DFT results

crystal	system	method	remark	result
amorphous InGaZnO₄ cooled from the melt at 270 K/ps	O atom (neighbours In at 2.06 Å (which has 5 O), In at 2.06 Å (5 O), In at 2.10 Å (5 O); 3.3 Å from the defect) at an O vacancy (charge 0; the missing O was bonded to 2 In and 1 Ga; nearest metals Ga at 1.6 Å, In at 1.7 Å, In at 2.5 Å, In at 3.5 Å and In at 3.5 Å), 1 eV broadening, energy scale calibrated to ZnO's measured peak	LAK with a full core hole on r²SCAN geometries	such values missed their lab check; a learned potential made the glass	onset of the O K-edge absorption (where the cross-section reaches 0.25 Mb) 531.20 eV; centroid of the O K-edge absorption (over 528 to 548 eV) 538.64 eV; peak energy of the O K-edge absorption (1st of 3 peaks) 532.4 eV; peak energy of the O K-edge absorption (2nd of 3 peaks) 536.4 eV; peak energy of the O K-edge absorption (3rd of 3 peaks) 544.5 eV
In₂O₃ (amorphous)	O atom (neighbours In at 2.08 Å (which has 5 O), In at 2.11 Å (5 O), In at 2.19 Å (6 O)), defect-free, quenched sample 2, 1 eV broadening, energy scale calibrated to ZnO's measured peak	LAK with a full core hole on r²SCAN geometries	such values missed their lab check; a learned potential made the glass	onset of the O K-edge absorption (where the cross-section reaches 0.25 Mb) 530.86 eV; centroid of the O K-edge absorption (over 528 to 548 eV) 538.25 eV; peak energy of the O K-edge absorption (1st of 5 peaks) 532.7 eV; peak energy of the O K-edge absorption (2nd of 5 peaks) 535.0 eV; peak energy of the O K-edge absorption (3rd of 5 peaks) 536.7 eV; peak energy of the O K-edge absorption (4th of 5 peaks) 545.0 eV
a-InGaZnO (In:Ga:Zn = 4:2:3)	O atom (of a hydroxyl; neighbours In at 2.22 Å (which has 6 O), In at 2.29 Å (6 O), In at 2.36 Å (7 O); H at 0.971 Å; 0.97 Å from the defect) at interstitial H (charge +1; as a hydroxyl; nearest metals In at 2.7 Å, Ga at 2.7 Å, In at 2.8 Å, In at 2.8 Å and Ga at 3.2 Å), 1 eV broadening, energy scale calibrated to ZnO's measured peak	r²SCAN with a full core hole	such values missed their lab check; a learned potential made the glass	onset of the O K-edge absorption (where the cross-section reaches 0.25 Mb) 533.61 eV; centroid of the O K-edge absorption (over 528 to 548 eV) 538.97 eV; peak energy of the O K-edge absorption (1st of 2 peaks) 535.1 eV; peak energy of the O K-edge absorption (2nd of 2 peaks) 539.2 eV
amorphous ternary oxide containing indium and zinc in a mole ratio of 1 to 1	O atom (neighbours Zn at 1.95 Å (which has 5 O), Zn at 1.98 Å (4 O), Zn at 2.07 Å (5 O), In at 2.24 Å (6 O)), defect-free, quenched sample 2, 1 eV broadening, energy scale calibrated to ZnO's measured peak	r²SCAN with a full core hole	such values missed their lab check; a learned potential made the glass	onset of the O K-edge absorption (where the cross-section reaches 0.25 Mb) 531.94 eV; centroid of the O K-edge absorption (over 528 to 548 eV) 538.30 eV; peak energy of the O K-edge absorption (1st of 2 peaks) 534.5 eV; peak energy of the O K-edge absorption (2nd of 2 peaks) 537.0 eV